Formula & Symmetry & System & Method & Remark & Result & experiment \\
\hline
hexagonal InGaO3 & - & Al-on-In substitution, on 1 of 8 sublattice sites & HSE & - & calculated largest gap near E_F 3.329 eV; calculated electronic gap between occupied and empty levels 3.329 eV & undoped InGaO3 (β-Ga2O3 type, C2/m): band gap 3.3 eV (approximate) \\
Al4CO4 & Cmc21 & Co substituting for Al (site 3 of 3), 1 in 16 & r²SCAN+rVV10 & - & calculated largest gap near E_F 1.400 eV; calculated electronic gap between occupied and empty levels 1.400 eV & - \\
GaAlS3 & R32 & - & GGA-PBEsol & - & calculated largest gap near E_F 1.341 eV; calculated electronic gap between occupied and empty levels 1.341 eV & - \\
Zn6SSe5 & Pmm2 & neutral Se vacancy (site 1 of 3), 24-atom cell & HSE & - & calculated largest gap near E_F 2.066 eV; calculated electronic gap between occupied and empty levels 2.066 eV & - \\
HBiSe2O6 & Cmc21 & Mg-on-Bi substitution, on 1 of 4 sublattice sites & HSE06+D3(BJ) & - & calculated largest gap near E_F 3.635 eV; calculated electronic gap between occupied and empty levels 1.170 eV; total magnetic moment per cell 1 Bohr magnetons; highest spin moment of any atom 0.203 Bohr magnetons & - \\
MgTiF6 (magnesium fluorotitanate) & R-3 & Zr-on-Ti substitution, on 1 of 4 sublattice sites & r²SCAN & - & calculated largest gap near E_F 5.196 eV; calculated electronic gap between occupied and empty levels 5.196 eV & - \\
rutile tin(IV) oxide & P42/mnm & Cr-on-Sn substitution, on 1 of 8 sublattice sites & PBEsol+U+SOC & doubtful & calculated largest gap near E_F 0.759 eV & SnO2 (P42/mnm): band gap 3.7 eV (n-type) \\
CdZn4S2Se3 & Imm2 & F-on-S substitution (next to 4 Zn), on 1 of 6 sublattice sites & HSE & - & calculated largest gap near E_F 0.969 eV; calculated electronic gap between occupied and empty levels 0.372 eV; total magnetic moment per cell 1 Bohr magnetons; highest spin moment of any atom 0.103 Bohr magnetons & - \\